DFT results

Ni substituting for Ge in cristobalite-like GeSe₂ (I-42d) (using elemental reference phases for the atomic chemical potentials) was studied in HSE06 (remark: a hybrid suits this metal reservoir poorly; not checked against measurements), where its defect formation energy at mid-gap equals 1.00 eV, its lowest-formation-energy charge state at midgap equals -2 e, its energy of formation for net charge +1 with the electron chemical potential at the VBM equals 1.69 eV, its energy of formation for net charge 0 with the electron chemical potential at the VBM equals 1.78 eV, its energy of formation for net charge -1 with the electron chemical potential at the VBM equals 2.25 eV and its energy of formation for net charge -2 with the electron chemical potential at the VBM equals 3.44 eV.
B substituting for Ga neighboring O substituting for As in GaAs (gallium arsenide) (charge 0, spin 1/2, about C3v symmetry, nucleus: Ga with 4 As at 2.44 to 2.49 Å, 3.9 Å from the atom with the most spin, mean of 6 alike) was studied in DD-PBE0 on HSE06 geometries (remark: this charge is never the stable one), where its spin density integrated over the atom's Voronoi cell equals 0.007 electrons.
Si substituting for Ti in amorphous Ti₄₇N₃₃O₂₀ (average over sites) was studied in PBEsol on r²SCAN geometries (remark: not checked against measurements; a learned potential made the glass; only 1 site gave a value; sites were chosen for an easy hop of the host's atom), where its binding energy to a neighboring Ti vacancy (positive = attractive) equals 0.45 eV and its Q − Q_self for the vacancy hop, with Ti as the self-diffusing atom (barrier difference less binding) equals -1.02 eV.
Within r²SCAN with a full core hole, an O atom (neighbours In at 2.09 Å (which has 5 O), Zn at 2.11 Å (5 O), In at 2.12 Å (5 O), In at 2.19 Å (6 O)) in non-crystalline In-Zn oxide of metal composition In:Zn = 1:1 (non-defective cell, melt-quench realization 6, spectrum broadened by 1 eV, photon energies calibrated using the experimental ZnO peak) (remark: such values missed their lab check; a learned potential made the glass) is found to have a rising-edge energy at 0.25 Mb in the O K-edge absorption spectrum of 531.97 eV, an intensity-weighted mean energy of the O K-edge absorption (528–548 eV) of 538.34 eV, an O K-edge XAS peak position (1st of 2 peaks) of 534.6 eV and an energy position of oxygen K-edge XANES peak 2 of 2 of 539.6 eV.
Within r2SCAN, an O atom (bonded to 3 Ga; 3.27 Å from the defect) at interstitial H (charge +1; as a hydroxyl; nearest metals Ga at 2.5 Å, Ga at 2.5 Å, Ga at 2.8 Å, Ga at 2.9 Å and Ga at 3.2 Å) in non-crystalline Ga₂O₃ (remark: such values missed their lab check; a learned potential made the glass; includes a lasting rearrangement of the glass) is found to have a nuclear quadrupole coupling constant C_Q of ¹⁷O of -5.01 MHz and a η (EFG) of 0.70.
An interstitial In atom in fluorite CaF₂ (in the most stable geometry along its diffusion pathway) was studied in HSE06 (remark: depends on the cell's size; a rival form or path lies close; not checked against measurements), where its lowest principal value of the defect elastic dipole, q = +1, Fermi energy at the valence-band maximum (expansion positive) equals 16.2 eV, its elastic dipole tensor, middle principal component, q = +1, EF at VBM, positive if the defect expands the lattice equals 16.2 eV and its largest elastic dipole eigenvalue at charge +1, Fermi energy at the valence-band maximum (positive if the lattice expands) equals 18.3 eV.
Within harmonic transition-state theory on r²SCAN+rVV10//rev-vdW-DF2, the bond scission of adsorbed CH₃F that gives CH₃* and F* on iridium (100) (remark: the same calculation in rev-vdW-DF2 missed its lab check on barriers) is found to have a log10 of the rate constant of the forward reaction in s⁻¹ at 200 °C of -1.2, a log10 of the rate constant of the forward reaction in s⁻¹ at 300 °C of 1.3, a log10 of the rate constant of the forward reaction in s⁻¹ at 400 °C of 3.0, a lg(k_rev/s⁻¹) at 300 °C, site-normalised, unit coverages of -6.7 and a log10 of the probability of reaction per surface impingement from the gas at 300 °C of -10.2.
Within PBE0-D3(BJ)//ωB97X-D3(BJ), the gas-phase protolysis MgCp2 + N2H4 → Mg(NH2NH)Cp + CpH is found to have an enthalpy change of the reaction at 298 K of 87.5 kJ/mol.